AlIn₃GeO₈ (Cm) by r²SCAN -> mean distance between the In site and its first-shell neighbors 2.099 Å
V2In3 (C2/m) by r²SCAN -> mean distance between the In site and its first-shell neighbors 3.165 Å
In₇AlN₄P₄ (P3m1) by r²SCAN (remark: doubtful: the result may have an error that comes from the set-up or the analysis) -> mean distance between the In site and its first-shell neighbors 2.335 Å
Ga₂In₂N₃As (Cm) by r²SCAN -> mean distance between the In site and its first-shell neighbors 2.214 Å